{"formula": "Cd1 Ga4 Sb4 Se1", "sg": "R3m", "case": "+1.6% isotropic strain within the (0001) plane", "xc": "HSE06", "calculated band gap Eg [eV]": 0.66}
{"formula": "Ag3 Ir4 W1", "sg": "I4/mmm", "xc": "TM", "volume per atom [Å³/atom]": 15.2}
{"formula": "PbGeSi4N8", "sg": "I-4", "case": "+1.5% shear strain between [100] and [001]", "xc": "mBJ", "remark": "doubtful", "mh* (harmonic average over directions) [m_0]": 1.652}
{"formula": "Ge1 Ni9 Sb2", "sg": "P4/mmm", "xc": "PET-OMat-S (machine-learned potential)", "remark": "without LO-TO splitting", "highest phonon wavenumber at q = 0 (without LO–TO splitting) [cm-1]": 267}
{"formula": "Ag8 Ni1", "sg": "I4/mmm", "case": "in the Pt₈Ni lattice", "xc": "PBEsol", "average nearest-neighbor distance ⟨dNN⟩ [angstrom]": 2.697, "⟨d⟩ from the Ag site to its 12 NNs [angstrom]": 2.747}
{"formula": "Fe3 Pd4 Ru1 Sc8", "sg": "I4/mmm", "case": "at 12 gigapascals", "xc": "PBEsol", "density of electronic states g(E) within roughly 0.4 eV on either side of the Fermi level [states/eV per atom]": 0.380}
{"formula": "B5 In1 N4 P2", "sg": "P-6m2", "xc": "r2SCAN+rVV10", "mass per unit volume [g cm⁻³]": 2.851, "average nearest-neighbor distance ⟨dNN⟩ [angstrom]": 1.753, "lattice parameter a [angstrom]": 3.037, "unit cell dimension c [angstrom]": 20.92, "⟨d⟩ from the In site to its 3 NNs [angstrom]": 1.753}
{"formula": "O2 Pb1 V1", "sg": "R-3m", "xc": "r2SCAN+rVV10", "magnetization M [μ_B/atom]": 0.46}
{"formula": "C₁₆H₆S₆", "sg": "C2/c", "case": "at 1 gigapascals", "xc": "r2SCAN+D4", "average electron effective mass [m_0]": 2.58}
{"formula": "Ba1 Br4 H2 Sr1", "sg": "P1", "case": "P1 atomic arrangement with 50% mixed pairs", "xc": "r2SCAN", "volume per atom [Å³/atom]": 28.6}
{"formula": "Co1 Fe1 Rh8", "sg": "Cmmm", "xc": "PBEsol+DMFT", "largest paramagnetic-state d-shell local moment at long times [μ_B]": 2.382, "largest equal-time local magnetic moment of any d shell [μ_B]": 2.714}
{"formula": "Br6 K2 Li1 Sc1", "sg": "I4/m", "case": "(001) biaxial strain, ε∥ = +1.5%, ε⊥ = 0", "xc": "r2SCAN0", "calculated band gap Eg [eV]": 5.58}
{"formula": "Cd1 Pb3 Te4", "sg": "R-3m", "xc": "PBEsol", "remark": "without LO-TO splitting", "highest phonon wavenumber at q = 0 (without LO–TO splitting) [cm-1]": 119}
{"formula": "Mn1 Ni3 S2 Se2", "sg": "Cmm2", "case": "in the CoNi₃Se₂S₂ lattice", "xc": "PBEsol+DMFT", "calculated band gap Eg [eV]": 0.00}
{"formula": "As4 In7 P1 Sb2", "sg": "R3m", "case": "(10-10) biaxial strain, ε∥ = +4.5%, ε⊥ = 0", "xc": "PBEsol", "energy difference ΔE with respect to the unstrained lattice [meV atom⁻¹]": 40.93, "average in-plane normal stress (+ tensile, − compressive) [GPa]": 4.465}
{"formula": "Fe3 Pt2", "sg": "P-3m1", "xc": "LDA", "remark": "doubtful: it includes the strain energy of another functional's geometry", "formation energy [eV atom⁻¹]": 0.31}
{"formula": "Nb2 O12 Y5", "sg": "C2/m", "case": "(001) biaxial strain, ε∥ = +2%, ε⊥ = 0", "xc": "PBEsol", "density of electronic states g(E) within roughly 0.4 eV on either side of the Fermi level [states/eV per atom]": 0.087, "average in-plane normal stress (+ tensile, − compressive) [GPa]": 7.051}
{"formula": "Cs3O4F", "sg": "I4/mmm", "xc": "r2SCAN", "formation energy [eV atom⁻¹]": -1.33}
{"formula": "Ag2 F14 Hf2 Zn1", "sg": "C2/m", "xc": "PBEsol", "remark": "doubtful: the gap is so narrow that the bands may be inverted", "average electron effective mass [m_0]": 1.47}
{"formula": "Co8 Ni1", "sg": "I4/mmm", "xc": "EAM (force field)", "remark": "without LO-TO splitting", "highest phonon wavenumber at q = 0 (without LO–TO splitting) [cm-1]": 270}
{"formula": "Nb1 Te6 W2", "sg": "Cm", "xc": "r2SCAN+rVV10", "formation energy [eV atom⁻¹]": -0.22}
{"formula": "Ag4 Ge2 Hg1 O7", "sg": "Cc", "xc": "HSE06", "calculated band gap Eg [eV]": 0.88}
{"formula": "Ba1 Bi1 O6 Rh1", "sg": "P-31m", "xc": "MACE-MPA-0 (machine-learned potential)", "polycrystalline shear wave velocity [km/s]": 1.940, "elastic Debye temperature θD [K]": 252.2}
{"formula": "Ti3W2Rh", "sg": "I4/mmm", "case": "I4/mmm order with 67% unlike pairs", "xc": "PBEsol", "formation energy [eV atom⁻¹]": -0.27}
{"formula": "Ba8 Cd3 Cu3 Zn2", "sg": "P1", "xc": "PBEsol", "volume per atom [Å³/atom]": 34.1}
{"formula": "Cd2 Se1 Te3 Zn2", "sg": "P3m1", "xc": "WC", "remark": "doubtful: the gap is so narrow that the bands may be crossed or inverted", "calculated smallest direct gap [eV]": 0.089}
{"formula": "Ge1 Si3 Zr2", "sg": "Amm2", "xc": "BEEF-vdW", "calculated band gap Eg [eV]": 0.00}
{"formula": "bromoform (CHBr₃)", "sg": "P6₃", "case": "at 8 gigapascals", "xc": "vdW-DF-cx", "average electron effective mass [m_0]": 0.72}
{"formula": "Ag1 In2 P1 Se2", "sg": "I-4m2", "xc": "HSE06", "calculated smallest direct gap [eV]": 0.852}
{"formula": "Ag2CeN2", "sg": "P-3m1", "case": "+2.4% biaxial strain in the (0001) plane, other dimensions held", "xc": "optB88-vdW", "density of electronic states g(E) within roughly 0.2 eV on either side of the Fermi level [states/eV per atom]": 0.170}
{"formula": "o-hafnium dioxide", "sg": "Pca2₁", "lab value": "HfO2 (phase not stated): density 10.108 g/cm³ (X-ray diffraction)", "xc": "HSE06", "lattice parameter a [angstrom]": 5.213, "b-axis length [angstrom]": 5.004, "unit cell dimension c [angstrom]": 5.031, "mass per unit volume [g cm⁻³]": 10.65, "average nearest-neighbor distance ⟨dNN⟩ [angstrom]": 2.052}
{"formula": "Fe2 Ni1 P1 Zn1", "sg": "P4/mmm", "xc": "r2SCAN", "remark": "not the ground state", "density of electronic states g(E) within roughly 0.2 eV on either side of the Fermi level [states/eV per atom]": 0.582, "spin polarization near the Fermi level [%]": -55.63, "largest on-site spin moment [μ_B]": 2.542}